{"compound": "orthorhombic Ti6RhGa", "space_group": "Amm2", "method": "r2SCAN", "second-order elastic constant C44 [GPa]": 42.1, "second-order elastic constant C55 [GPa]": 30.2, "second-order elastic constant C66 [GPa]": 59.2}
{"compound": "LaMnPN", "space_group": "P4/nmm", "method": "r2SCAN", "second-order elastic constant C11 [GPa]": 258, "second-order elastic constant C12 [GPa]": 126, "second-order elastic constant C13 [GPa]": 86.8, "second-order elastic constant C33 [GPa]": 321, "second-order elastic constant C44 [GPa]": 95.9, "second-order elastic constant C66 [GPa]": 121}
{"compound": "hexagonal ScHfSnC", "space_group": "P-6m2", "method": "r2SCAN", "second-order elastic constant C11 [GPa]": 248, "second-order elastic constant C12 [GPa]": 63.3, "second-order elastic constant C13 [GPa]": 60.4, "second-order elastic constant C33 [GPa]": 237, "second-order elastic constant C44 [GPa]": 75.4}
{"compound": "orthorhombic Tm2Te3", "space_group": "Fddd", "method": "r2SCAN+rVV10", "second-order elastic constant C44 [GPa]": 21.8, "second-order elastic constant C55 [GPa]": 31.2, "second-order elastic constant C66 [GPa]": 22.5}
{"compound": "tetragonal BaPt2Zn2", "space_group": "I4/mmm", "method": "r2SCAN", "second-order elastic constant C11 [GPa]": 124, "second-order elastic constant C12 [GPa]": 57.5, "second-order elastic constant C13 [GPa]": 83.0, "second-order elastic constant C33 [GPa]": 126, "second-order elastic constant C44 [GPa]": 37.3, "second-order elastic constant C66 [GPa]": 22.6}
{"compound": "orthorhombic Eu2OI2", "space_group": "Ibam", "method": "r2SCAN+rVV10", "second-order elastic constant C11 [GPa]": 32.9, "second-order elastic constant C12 [GPa]": 29.7, "second-order elastic constant C13 [GPa]": 22.1, "second-order elastic constant C22 [GPa]": 60.7, "second-order elastic constant C23 [GPa]": 15.4, "second-order elastic constant C33 [GPa]": 76.0}
{"compound": "Zn2NiMn3O8", "space_group": "C2/m", "method": "r2SCAN+U", "second-order elastic constant C44 [GPa]": 67.7, "second-order elastic constant C55 [GPa]": 56.3, "second-order elastic constant C66 [GPa]": 73.9, "second-order elastic constant C15 [GPa]": -15.8, "second-order elastic constant C25 [GPa]": 26.2, "second-order elastic constant C35 [GPa]": 3.0}
{"compound": "hexagonal La2Pd2SbP", "space_group": "P-6m2", "method": "r2SCAN", "second-order elastic constant C11 [GPa]": 161, "second-order elastic constant C12 [GPa]": 94.8, "second-order elastic constant C13 [GPa]": 61.0, "second-order elastic constant C33 [GPa]": 112, "second-order elastic constant C44 [GPa]": 34.1}
{"compound": "monoclinic Ba3OSeS", "space_group": "P21/m", "method": "r2SCAN+rVV10", "second-order elastic constant C11 [GPa]": 43.5, "second-order elastic constant C12 [GPa]": 28.7, "second-order elastic constant C13 [GPa]": 9.0, "second-order elastic constant C22 [GPa]": 68.8, "second-order elastic constant C23 [GPa]": 12.3, "second-order elastic constant C33 [GPa]": 37.0}
{"compound": "Y4PtTeSe2", "space_group": "P2/m", "method": "r2SCAN+rVV10", "second-order elastic constant C44 [GPa]": 51.2, "second-order elastic constant C55 [GPa]": 44.8, "second-order elastic constant C66 [GPa]": 39.8, "second-order elastic constant C15 [GPa]": -17.1, "second-order elastic constant C25 [GPa]": 21.4, "second-order elastic constant C35 [GPa]": 0.2}
{"compound": "tetragonal RhPd4Pt5", "space_group": "P4/mmm", "method": "r2SCAN", "second-order elastic constant C11 [GPa]": 361, "second-order elastic constant C12 [GPa]": 142, "second-order elastic constant C13 [GPa]": 188, "second-order elastic constant C33 [GPa]": 283, "second-order elastic constant C44 [GPa]": 85.9, "second-order elastic constant C66 [GPa]": 44.6}
{"compound": "tetragonal BaRh2AsP", "space_group": "I4mm", "method": "r2SCAN", "second-order elastic constant C11 [GPa]": 166, "second-order elastic constant C12 [GPa]": 61.3, "second-order elastic constant C13 [GPa]": 60.2, "second-order elastic constant C33 [GPa]": 112, "second-order elastic constant C44 [GPa]": 36.5, "second-order elastic constant C66 [GPa]": 82.0}
{"compound": "ZrZn2", "space_group": "P63/mmc", "method": "r2SCAN", "second-order elastic constant C11 [GPa]": 215, "second-order elastic constant C12 [GPa]": 74.0, "second-order elastic constant C13 [GPa]": 66.0, "second-order elastic constant C33 [GPa]": 192, "second-order elastic constant C44 [GPa]": 94.3}
{"compound": "NiPuF6", "space_group": "R-3", "method": "r2SCAN+U", "second-order elastic constant C11 [GPa]": 36.5, "second-order elastic constant C12 [GPa]": -0.6, "second-order elastic constant C13 [GPa]": 21.8, "second-order elastic constant C33 [GPa]": 79.8, "second-order elastic constant C44 [GPa]": 33.8, "second-order elastic constant C14 [GPa]": -12.3}
{"compound": "monoclinic TaNi2Pt6", "space_group": "C2/m", "method": "r2SCAN", "second-order elastic constant C11 [GPa]": 388, "second-order elastic constant C12 [GPa]": 213, "second-order elastic constant C13 [GPa]": 182, "second-order elastic constant C22 [GPa]": 330, "second-order elastic constant C23 [GPa]": 220, "second-order elastic constant C33 [GPa]": 370}
{"compound": "monoclinic CaFe2F10", "space_group": "Pc", "method": "r2SCAN+U", "second-order elastic constant C11 [GPa]": 21.6, "second-order elastic constant C12 [GPa]": 21.4, "second-order elastic constant C13 [GPa]": 11.9, "second-order elastic constant C22 [GPa]": 45.9, "second-order elastic constant C23 [GPa]": 15.9, "second-order elastic constant C33 [GPa]": 56.7}
{"compound": "orthorhombic CrRu3Al2", "space_group": "Cmmm", "method": "r2SCAN", "second-order elastic constant C11 [GPa]": 404, "second-order elastic constant C12 [GPa]": 129, "second-order elastic constant C13 [GPa]": 155, "second-order elastic constant C22 [GPa]": 404, "second-order elastic constant C23 [GPa]": 149, "second-order elastic constant C33 [GPa]": 384}
{"compound": "tetragonal La2MgZn3Ge4", "space_group": "P-4m2", "method": "r2SCAN", "second-order elastic constant C11 [GPa]": 102, "second-order elastic constant C12 [GPa]": 48.1, "second-order elastic constant C13 [GPa]": 57.9, "second-order elastic constant C33 [GPa]": 112, "second-order elastic constant C44 [GPa]": 42.4, "second-order elastic constant C66 [GPa]": 31.6}
{"compound": "tetragonal LiYF4", "space_group": "I41/a", "method": "r2SCAN", "second-order elastic constant C16 [GPa]": 12.9}
{"compound": "triclinic Sr2ZnNi2(PO4)4", "space_group": "P1", "method": "r2SCAN+U", "second-order elastic constant C44 [GPa]": 42.9, "second-order elastic constant C55 [GPa]": 41.8, "second-order elastic constant C66 [GPa]": 38.3, "second-order elastic constant C14 [GPa]": 3.7, "second-order elastic constant C15 [GPa]": 6.0, "second-order elastic constant C16 [GPa]": 8.3}
{"compound": "monoclinic SnNb2O6", "space_group": "C2/c", "method": "r2SCAN", "second-order elastic constant C11 [GPa]": 199, "second-order elastic constant C12 [GPa]": 85.1, "second-order elastic constant C13 [GPa]": 65.2, "second-order elastic constant C22 [GPa]": 201, "second-order elastic constant C23 [GPa]": 80.8, "second-order elastic constant C33 [GPa]": 187}
{"compound": "orthorhombic Au8Ga", "space_group": "Immm", "method": "r2SCAN", "second-order elastic constant C44 [GPa]": 5.7, "second-order elastic constant C55 [GPa]": 18.9, "second-order elastic constant C66 [GPa]": 16.5}
{"compound": "monoclinic Tl2ZnI4", "space_group": "P21", "method": "r2SCAN+rVV10", "second-order elastic constant C11 [GPa]": 24.6, "second-order elastic constant C12 [GPa]": 10.2, "second-order elastic constant C13 [GPa]": 12.4, "second-order elastic constant C22 [GPa]": 24.3, "second-order elastic constant C23 [GPa]": 10.6, "second-order elastic constant C33 [GPa]": 23.7}
{"compound": "orthorhombic Sr4TiRuO8", "space_group": "Cmmm", "method": "r2SCAN", "second-order elastic constant C11 [GPa]": 221, "second-order elastic constant C12 [GPa]": 84.3, "second-order elastic constant C13 [GPa]": 84.8, "second-order elastic constant C22 [GPa]": 255, "second-order elastic constant C23 [GPa]": 84.2, "second-order elastic constant C33 [GPa]": 222}
{"compound": "monoclinic TeSeO4", "space_group": "Cc", "method": "r2SCAN", "second-order elastic constant C11 [GPa]": 110, "second-order elastic constant C12 [GPa]": 5.8, "second-order elastic constant C13 [GPa]": 54.5, "second-order elastic constant C22 [GPa]": 80.0, "second-order elastic constant C23 [GPa]": 6.4, "second-order elastic constant C33 [GPa]": 48.7}
{"compound": "orthorhombic Y4ScAg3", "space_group": "Pmmm", "method": "r2SCAN", "second-order elastic constant C44 [GPa]": 11.7, "second-order elastic constant C55 [GPa]": 29.0, "second-order elastic constant C66 [GPa]": 30.9}
{"compound": "Ca4InGe3", "space_group": "Pmm2", "method": "r2SCAN", "second-order elastic constant C11 [GPa]": 93.9, "second-order elastic constant C12 [GPa]": 25.1, "second-order elastic constant C13 [GPa]": 26.1, "second-order elastic constant C22 [GPa]": 90.0, "second-order elastic constant C23 [GPa]": 20.5, "second-order elastic constant C33 [GPa]": 96.0}
{"compound": "NOClF4", "space_group": "I4cm", "method": "r2SCAN+rVV10", "second-order elastic constant C11 [GPa]": 42.4, "second-order elastic constant C12 [GPa]": 34.0, "second-order elastic constant C13 [GPa]": 18.9, "second-order elastic constant C33 [GPa]": 24.9, "second-order elastic constant C44 [GPa]": 8.0, "second-order elastic constant C66 [GPa]": 12.1}
{"compound": "orthorhombic BaSr2SnSe4", "space_group": "Imma", "method": "r2SCAN+rVV10", "second-order elastic constant C11 [GPa]": 80.7, "second-order elastic constant C12 [GPa]": 44.2, "second-order elastic constant C13 [GPa]": 14.7, "second-order elastic constant C22 [GPa]": 81.2, "second-order elastic constant C23 [GPa]": 14.8, "second-order elastic constant C33 [GPa]": 111}
{"compound": "orthorhombic BaMg10Au2", "space_group": "Fmmm", "method": "r2SCAN", "second-order elastic constant C44 [GPa]": 36.8, "second-order elastic constant C55 [GPa]": 21.4, "second-order elastic constant C66 [GPa]": 6.0}
{"compound": "triclinic Mn2(CO3)3", "space_group": "P-1", "method": "r2SCAN+U", "second-order elastic constant C11 [GPa]": 123, "second-order elastic constant C12 [GPa]": 27.3, "second-order elastic constant C13 [GPa]": 27.6, "second-order elastic constant C22 [GPa]": 38.1, "second-order elastic constant C23 [GPa]": 27.3, "second-order elastic constant C33 [GPa]": 38.3}
{"compound": "monoclinic C12H22BN", "space_group": "P21", "method": "r2SCAN+rVV10", "second-order elastic constant C44 [GPa]": 7.9, "second-order elastic constant C55 [GPa]": 7.8, "second-order elastic constant C66 [GPa]": 5.1, "second-order elastic constant C15 [GPa]": -1.2, "second-order elastic constant C25 [GPa]": -1.7, "second-order elastic constant C35 [GPa]": 3.9}